At the r²SCAN+rVV10 level, C2H6O2N4 [P21/c] shows a m<sub>e</sub>* (14° from [10−1]) of 1.2 m₀, a m<sub>e</sub>* (9° from [101]) of 2.9 m₀ and an effective mass of electrons along the crystallographic b axis of 9.6 m₀. At the r²SCAN+rVV10 level, C<sub>8</sub>H<sub>10</sub>Br<sub>2</sub>MnN<sub>4</sub>O<sub>2</sub> [C2/c] shows an effective mass of electrons along the crystallographic b axis of 4.0 m₀ and an electron m* (∥ a) of 9.4 m₀. According to DFT-r2SCAN, gadolinium niobate (GdNbO<sub>4</sub>) [P2/c] has an effective electron mass at 36° to the a direction of 1.6 m₀, an effective electron mass at 36° to the ab-plane normal of 3.0 m₀ and an effective mass of electrons along the crystallographic b axis of 3.1 m₀. According to r²SCAN+rVV10, C<sub>26</sub>H<sub>18</sub>N<sub>8</sub>O<sub>6</sub> [P-1] has a m<sub>e</sub>* (17° from [11−1]) of 3.7 m₀, a m<sub>e</sub>* (10° from [111]) of 14 m₀ and a m<sub>e</sub>* (9° from [1−10]) of 20 m₀.